At the B3LYP-D4/C-PCM level, INT3 of Si-O bond cleavage in the Si(OSiH3)3-OH cluster model of SiO2 by NH3 in aqueous solution (3 further explicit waters, etchant at 1 mol/L, associative path; at this point: adduct) (remark: a structure keeps a stray imaginary mode) shows a new-bond length d(Si–N) of 1.733 Å.
At the ωB97X-D3(BJ) level, the gas-phase addition MoO2Cl2 + SiH3N(CH3)2 → MoO(N(CH3)2)(SiH3O)Cl2 shows a product Si-N distance for the bond that was broken of 4.52 Å, a Mayer bond index for the cleaved Si-N bond in the product of 0.00, a d(Mo–N) of the new bond in the product of 1.88 Å, a Mo–N Mayer bond order in the product (new bond) of 1.23, a d(Si–O) of the new bond in the product of 1.65 Å and a Si–O Mayer bond order in the product (new bond) of 1.01.
At the B3LYP-D4/C-PCM level, INT2 for aqueous H3PO4-assisted Si–N hydrolysis of the Si3N4 model cluster Si(OH)3-NHSi(NH2)3 (3 further explicit waters, etchant at 1 mol/L, associative path; at this point: adduct) shows a Si–N distance to the leaving group of 1.753 Å.
At the ωB97X-D3(BJ) level, the product-side complex of the gas-phase silylation Zr(N(CH3)2)4 + Si2H6 = Zr(N(CH3)2)3(SiH3) + SiH3N(CH3)2 (S = 0) shows a Si-N bond distance (bond that forms during the reaction) of 1.77 Å and a Si–N Mayer BO (bond made in the reaction) of 0.88.
According to B3LYP-D4/C-PCM, the second transition state in the aqueous cleavage of the Si-N bond of Si(SiH3)2(NH2)-NHSiH3 (a cluster model of silicon-rich nitride) by H3PO4 (3 further explicit waters, etchant at 1 mol/L, associative path; at this point: H transfer) has a Si–N distance to the leaving group of 1.827 Å and a magnitude of the imaginary vibrational frequency of 1000 1/cm.
At the B3LYP-D4/C-PCM level, the second intermediate species in Si–N bond rupture via HF attack on Si(NH2)2(OH)-NHSiH3 (a molecular model of silicon nitride) in water (6 further explicit waters, etchant at 1 mol/L, associative path; at this point: adduct) shows a Si–N distance to the leaving group of 1.738 Å.
According to B3LYP-D4/C-PCM, the fifth intermediate in the aqueous cleavage of the Si-N bond of Si(NHSiH3)(NH2)2-NHSiH3 (a cluster model of silicon nitride) by two HF (3 further explicit waters, etchant at 1 mol/L, its parts already together, associative path; at this point: adduct) has a Si–N distance to the leaving group of 1.985 Å.
At the B3LYP-D4/C-PCM level, the second intermediate that forms as the HF2⁻ ion splits the Si–N bond of an aqueous Si(OH)3-NHSiH3 cluster used to model Si3N4 (4 further explicit waters, etchant at 1 mol/L, associative path; at this point: adduct) shows a Si–N distance to the leaving group of 1.979 Å, a new-bond length d(Si–F) of 1.708 Å and an angle θ between the newly formed bond and the bond to the leaving group (LG) of 175 deg.
At the B3LYP-D4/C-PCM level, the second activated complex formed as water breaks the Si–N bond of SiF3-N(CH3)2 (a cluster mimicking SiCN) in an aqueous medium (3 further explicit waters, in pure water, associative path; at this point: H transfer) (remark: a structure keeps a stray imaginary mode) shows a Si–N distance to the leaving group of 1.755 Å and a magnitude of the imaginary vibrational frequency of 335 1/cm.
At the B3LYP-D4/C-PCM level, the second transition state in the aqueous cleavage of the Si-N bond of Si(NHSiH3)(OH)2-NHSiH3 (a cluster model of silicon nitride) by HO2⁻ (keeping its O-O bond) (3 further explicit waters, etchant at 1 mol/L, associative path; at this point: H transfer) shows a Si–N distance to the leaving group of 1.851 Å and a magnitude of the imaginary vibrational frequency of 849 1/cm.
At the B3LYP-D4/C-PCM level, the third transition state in the aqueous cleavage of the Si-N bond of Si(NH2)3-N(SiH3)2 (a cluster model of silicon nitride) by water (helped by acetic acid) (3 further explicit waters, etchant at 1 mol/L, associative path; at this point: H transfer) shows a Si–N distance to the leaving group of 1.947 Å and a magnitude of the imaginary vibrational frequency of 1055 1/cm.
At the B3LYP-D4/C-PCM level, the third transition state in the aqueous cleavage of the Si-N bond of Si(NH2)2(OH)-NH2 (a cluster model of silicon nitride) by HF with H3PO4 (3 further explicit waters, etchant at 1 mol/L, its parts already together, associative path; at this point: H transfer) shows a Si–N distance to the leaving group of 1.918 Å and a magnitude of the imaginary vibrational frequency of 806 1/cm.